reaction Ru(C2H5)Cp(CO)2* → Ru(cyclo[CCHCHCHCH])(C2H5)(CO)2* + H* on Ru(0001) precovered with 7.5 CO per nm², slab area 1.59 × 10⁻¹⁴ cm² per cell; harmonic transition-state theory on optB88-vdW//rev-vdW-DF2 (remark: the same calculation in rev-vdW-DF2 missed its lab check on clean surfaces' barriers; may be too fast, as any rise to the separated fragments isn't counted); log10 of the forward rate constant in s⁻¹ (200 °C) 6.6; log10 of the forward rate constant in s⁻¹ (300 °C) 7.6; log10 of the forward rate constant in s⁻¹ (400 °C) 8.4; log10 of the reaction probability per collision from the gas (300 °C, if the layer doesn't block it) 0.0
SiH2Cl2* → SiHCl2* + H* elementary reaction on Si-terminated IrSi ((011) facet, axes b < a < c) with an Cl precoverage of 8.9 per nm², slab area 1.57 × 10⁻¹⁴ cm² per cell; harmonic transition-state theory on RPBE//rev-vdW-DF2 (remark: the reactant is unbound in this method, so this means little); log10 of the forward rate constant in s⁻¹ (200 °C) -9.2; log10 of the forward rate constant in s⁻¹ (300 °C) -5.7; log10 of the forward rate constant in s⁻¹ (400 °C) -3.2
the reaction Pt(CH3)2(Cp)* → Pt(CH3)(Cp)* + CH3* on Si-terminated PtSi(011) (axes b < a < c); harmonic transition-state theory on optB88-vdW//rev-vdW-DF2 (remark: the same calculation in rev-vdW-DF2 missed its lab check on barriers); log10 of the forward rate constant in s⁻¹ (200 °C) 7.4; log10 of the forward rate constant in s⁻¹ (300 °C) 8.3; log10 of the forward rate constant in s⁻¹ (400 °C) 8.9
reaction AlH3(N(CH3)3)* → AlH3* + N(CH3)3* on Al-terminated γ-TiAl(110) precovered with 3.7 N(CH3)2 per nm², slab area 1.37 × 10⁻¹⁴ cm² per cell; harmonic transition-state theory on optB88-vdW//rev-vdW-DF2 (remark: the same calculation in rev-vdW-DF2 missed its lab check on clean surfaces' barriers; the layer rearranges into a higher form than its reference, and a lower one may exist; an adsorbed state may be short-lived; the barrier may be far too high, as the path may not begin at the reactant's lowest pose; the barrier may be far too high, as the top wasn't joined to the reactant; no saddle, as the path falls straight to the products; may be too fast, as any rise to the separated fragments isn't counted); log10 of the forward rate constant in s⁻¹ (200 °C) 7.0; log10 of the forward rate constant in s⁻¹ (300 °C) 8.0; log10 of the forward rate constant in s⁻¹ (400 °C) 8.7
acac_ad + CH3CH2OH_ad → Hacac_ad + CH3CH2O_ad on the (111) surface of Pt, Hacac: acetylacetone (enol), acac: acetylacetonate; harmonic transition-state theory on RPBE//rev-vdW-DF2; log10 of the forward rate constant in s⁻¹ (200 °C, per site at unit coverages) 6.6; log10 of the forward rate constant in s⁻¹ (300 °C, per site at unit coverages) 7.6; log10 of the forward rate constant in s⁻¹ (400 °C, per site at unit coverages) 8.3; log10 of the backward rate constant in s⁻¹ (300 °C, per site at unit coverages) 13.1
dissociation of Al(CH3)2Cl* into Al(CH3)Cl* and CH3* on the Al/Ir-terminated IrAl(110) surface precovered with 15.6 Ir atoms per nm², slab area 1.02 × 10⁻¹⁴ cm² per cell; harmonic transition-state theory on optB88-vdW//rev-vdW-DF2 (remark: the same calculation in rev-vdW-DF2 missed its lab check on clean surfaces' barriers; a bond is so stretched that an adsorbate may be little more than its pieces; an adsorbed state may be short-lived; it may split as it lands; may be too fast, as any rise to the separated fragments isn't counted; further bonds break past the saddle); log10 of the forward rate constant in s⁻¹ (200 °C) 12.2; log10 of the forward rate constant in s⁻¹ (300 °C) 12.4; log10 of the forward rate constant in s⁻¹ (400 °C) 12.6
reaction cyclo[CH(SiI3)CHCHCHCH]* → (Cp)* + SiI3* on Si-terminated Mo5Si3(110); harmonic transition-state theory on rev-vdW-DF2 (remark: this method missed its lab check on barriers; the barrier may be far too high, as the path may not begin at the reactant's lowest pose; DFT didn't follow the whole path); log10 of the forward rate constant in s⁻¹ (200 °C) 5.1; log10 of the forward rate constant in s⁻¹ (300 °C) 6.8; log10 of the forward rate constant in s⁻¹ (400 °C) 8.0; log10 of the backward rate constant in s⁻¹ (300 °C, per site at unit coverages) -0.7; log10 of the reaction probability per collision from the gas (300 °C) 0.0
reaction (Cp)* → cyclo[CCHCHCHCH]* + H* on Ir(211) precovered with 5.5 O per nm², slab area 1.09 × 10⁻¹⁴ cm² per cell; harmonic transition-state theory on r²SCAN+rVV10//rev-vdW-DF2 (remark: the same calculation in rev-vdW-DF2 missed its lab check on clean surfaces' barriers); log10 of the forward rate constant in s⁻¹ (200 °C) 3.1; log10 of the forward rate constant in s⁻¹ (300 °C) 5.0; log10 of the forward rate constant in s⁻¹ (400 °C) 6.3; log10 of the backward rate constant in s⁻¹ (300 °C, per site at unit coverages) 4.8
the reaction Al(N(CH3)2)2(dmap)* → Al(N(CH3)2)(dmap)* + N(CH3)2* on Al-terminated NiAl(100), dmap: 1-dimethylamino-2-propoxide; harmonic transition-state theory on rev-vdW-DF2 (remark: this method missed its lab check on barriers); log10 of the forward rate constant in s⁻¹ (200 °C) 5.9; log10 of the forward rate constant in s⁻¹ (300 °C) 7.0; log10 of the forward rate constant in s⁻¹ (400 °C) 7.8; log10 of the backward rate constant in s⁻¹ (300 °C, per site at unit coverages) 3.1; log10 of the reaction probability per collision from the gas (300 °C) 0.0
CHOH* → HCO* + H* on the Si/Ti-terminated C54-TiSi2(131) surface (lattice parameters a < b < c); harmonic transition-state theory on r²SCAN+rVV10//rev-vdW-DF2 (remark: the same calculation in rev-vdW-DF2 missed its lab check on barriers); log10 of the forward rate constant in s⁻¹ (200 °C) 7.9; log10 of the forward rate constant in s⁻¹ (300 °C) 8.7; log10 of the forward rate constant in s⁻¹ (400 °C) 9.3; log10 of the backward rate constant in s⁻¹ (300 °C, per site at unit coverages) 1.4
bond-breaking step Al(CH3)2Cl2* → Al(CH3)Cl2* + CH3* on the Al/Cu-terminated (101) slab of θ-CuAl2; harmonic transition-state theory on optB88-vdW//rev-vdW-DF2 (remark: the same calculation in rev-vdW-DF2 missed its lab check on barriers; DFT didn't follow the whole path); log10 of the forward rate constant in s⁻¹ (200 °C) 4.0; log10 of the forward rate constant in s⁻¹ (300 °C) 5.4; log10 of the forward rate constant in s⁻¹ (400 °C) 6.4; log10 of the backward rate constant in s⁻¹ (300 °C, per site at unit coverages) 2.7
reaction CHC* → CH* + C* on Al/Cu-terminated η2-CuAl(001) (axes b < c < a); harmonic transition-state theory on RPBE//rev-vdW-DF2 (remark: the surface itself rearranges); log10 of the forward rate constant in s⁻¹ (200 °C) -8.1; log10 of the forward rate constant in s⁻¹ (300 °C) -4.6; log10 of the forward rate constant in s⁻¹ (400 °C) -2.1; log10 of the backward rate constant in s⁻¹ (300 °C, per site at unit coverages) -1.2
reaction of adsorbed cyclo[CH2CHCHCH2CHCHCHCH] with adsorbed O to adsorbed cyclo[CH2CHCHCHCHCHCHCH] and OH on Rh(100); harmonic transition-state theory on optB88-vdW//rev-vdW-DF2 (remark: the same calculation in rev-vdW-DF2 missed its lab check on barriers); log10 of the forward rate constant in s⁻¹ (200 °C, per site at unit coverages) 1.7; log10 of the forward rate constant in s⁻¹ (300 °C, per site at unit coverages) 3.6; log10 of the forward rate constant in s⁻¹ (400 °C, per site at unit coverages) 4.9; log10 of the backward rate constant in s⁻¹ (300 °C, per site at unit coverages) -0.6
the reaction SiHCH2CHCH2* → SiCH2CHCH2* + H* on Ni/Si-terminated NiSi(010) (axes b < a < c); harmonic transition-state theory on rev-vdW-DF2 (remark: this method missed its lab check on barriers); log10 of the forward rate constant in s⁻¹ (200 °C) 7.9; log10 of the forward rate constant in s⁻¹ (300 °C) 8.8; log10 of the forward rate constant in s⁻¹ (400 °C) 9.4; log10 of the backward rate constant in s⁻¹ (300 °C, per site at unit coverages) 8.6
decomposition of chemisorbed or physisorbed CH3OH to surface-bound CH3O and H on Al/Ru-terminated RuAl(110); harmonic transition-state theory on RPBE//rev-vdW-DF2; log10 of the forward rate constant in s⁻¹ (200 °C) 8.2; log10 of the forward rate constant in s⁻¹ (300 °C) 9.1; log10 of the forward rate constant in s⁻¹ (400 °C) 9.8; log10 of the backward rate constant in s⁻¹ (300 °C, per site at unit coverages) 2.6; log10 of the reaction probability per collision from the gas (300 °C) -6.0
reaction TaBr5* + Si* → TaBr4* + SiBr* on Si-terminated TaSi2(10-12) precovered with 11.8 Si per nm², slab area 1.53 × 10⁻¹⁴ cm² per cell; harmonic transition-state theory on optB88-vdW//rev-vdW-DF2 (remark: the same calculation in rev-vdW-DF2 missed its lab check on clean surfaces' barriers; the surface itself rearranges; may be too fast, as any rise to the separated fragments isn't counted); log10 of the forward rate constant in s⁻¹ (200 °C, per site at unit coverages) 5.7; log10 of the forward rate constant in s⁻¹ (300 °C, per site at unit coverages) 7.0; log10 of the forward rate constant in s⁻¹ (400 °C, per site at unit coverages) 7.9